Calculated properties

Crystal	Space group	Theory	Bulk modulus [GPa]	experimental value
PbBi2MgO8	Imm2	r2SCAN	137	-
ScAl3N4	Pm-3m	r2SCAN	250	-
Fe₃NS₂	C2, no. 5	r2SCAN	85	-
KSrTaTcO6	Cmmm	r2SCAN	193	-
iron aluminum oxide (Fe₃AlO₆)	Pna2₁, no. 33	r2SCAN+U	194	-
lithium manganese gallium telluride (Li₂Mn₂GaTe₅)	P1, no. 1	r2SCAN	30	-
(ClO₂)Sc₄Ge₄OF₂₇	P1, no. 1	r2SCAN+rVV10	33	-
BaGeSb₂	I4̄2d, no. 122	r2SCAN	32	-
iron beryllium boride (Fe₈BeB₁₅)	P1, no. 1	r2SCAN	312	-
intermetallic CoPd₂Au₂	I4/mmm, no. 139	r2SCAN	166	-
NbSiTe	P4/nmm, no. 129	r2SCAN	44	-
intermetallic La₅Cu₄GaAl₁₅	I4, no. 79	r2SCAN	84	-
sodium thallium nickel oxide (Na₄TlNiO₃)	P4/mmm, no. 123	r2SCAN	53	-
intermetallic Os₂TaIn	Fm3̄m, no. 225	r2SCAN	269	-
intermetallic Sr₂CoRh	R3m, no. 160	r2SCAN	27	-
manganese gallium silicide (Mn₃Ga₂Si₄)	Cmcm, no. 63	r2SCAN	126	-
Zn2P2S6	C2/m	r2SCAN+rVV10	36	-
GeBO2	C2	r2SCAN	49	-
PON	C2	r2SCAN	189	PON (cristobalite-type, I-42d): bulk modulus 59.8 GPa (single crystal, 298 K, fourth-order Birch-Murnaghan fit to 55 GPa, single-crystal X-ray diffraction)
Fe₂(P₂O₇)Cl₂	C2, no. 5	r2SCAN	13	-
Tl₆Ba₆Hf₄IrTa₇O₃₆	P3m1, no. 156	r2SCAN	187	-
Ti₃W₂B₄C₃	P6̄m2, no. 187	r2SCAN	290	-
LiZn3Sc2S6	P3m1	r2SCAN+rVV10	74	-
BeP₂N₄	I4̄, no. 82	r2SCAN	191	-
Mg15Ni7Al8O15	P4/mmm	r2SCAN	165	-
intermetallic YMn₃Cu₂	P6/mmm, no. 191	r2SCAN	81	-
barium copper nickel fluoride (BaCu₂Ni₂F₁₂)	Pn3̄, no. 201	r2SCAN+U	50	-
strontium titanium vanadium nitride (Sr₃Ti₂VN₆)	P4/nmm, no. 129	r2SCAN	131	-
lanthanum hafnium oxide (La₂HfO₅)	Cmc2₁, no. 36	r2SCAN	104	-
Cs5Se2I	I4/mcm	r2SCAN	8	-
intermetallic Mn₃Pd	P4̄m2, no. 115	r2SCAN	106	-
tantalum molybdenum carbide (TaMoC)	C2/m, no. 12	r2SCAN	272	-